r2SCAN meta-GGA run on Zr4Ta2C5 (C2/m) finished: magnetic moment = 0.00 μB/atom